We ran r2SCANh on Fr2ScAgCl6 in Fm-3m and found that its calculated E_g is 4.62 eV.